Zn-doped 3C-SiC (F-43m) with 3.12% of the C sites substituted (1.5×10²¹ cm⁻³) (periodic array of neutral dopants, at the undoped r2SCAN lattice, no spin-orbit coupling) was studied in LAK on r2SCAN geometries (remark: not checked against measurements; the valence band edge is ill-defined), where its theoretical mean energy of the second-lowest minority-spin Zn p level in the gap (above the valence band edge) equals 2.11 eV, its theoretical bottom of the second-lowest minority-spin Zn p level in the gap (above the valence band edge) equals 2.02 eV, its theoretical top of the second-lowest minority-spin Zn p level in the gap (above the valence band edge) equals 2.24 eV, its filling of the second-lowest minority-spin Zn p level in the gap equals 1.0 % and its share on Zn of the second-lowest minority-spin Zn p level in the gap equals 28 %.